{"formula": "clean Ru(0001)", "case": "Cl atom (in ClSi; bonded to Si) of reacted Si2Cl6 (split into ClSi (on Ru), 3 × Cl (on Ru) and Cl2Si (on Ru)), surface coverage 0.99 nm⁻²", "xc": "r2SCAN on r2SCAN+rVV10 geometries", "remark": "other products may be lower", "ground-state Bader charge of Cl [e]": -0.74, "QTAIM charge of Cl in the presence of the core hole, including the hole's charge [e]": -0.07, "ΔN_Bader of the adsorbate (core-hole state minus ground state, overestimates charge transfer)": 1.02}
{"formula": "clean α-Al₂O₃(0001) slab", "case": "Cl atom (in Cl4Mo; bonded to Mo, and to Al of the surface; Cl-Mo 2.63 Å, Cl-surface Al 2.23 Å) of the adsorbed product of the step MoCl5 → MoCl4* + Cl*, surface coverage 0.73 nm⁻²", "xc": "r2SCAN on r2SCAN+rVV10 geometries", "remark": "the product may have lower forms", "ground-state Bader charge of Cl [e]": -0.69, "QTAIM charge of Cl in the presence of the core hole, including the hole's charge [e]": 0.01, "ΔN_Bader of the adsorbate (core-hole state minus ground state, overestimates charge transfer)": 0.24}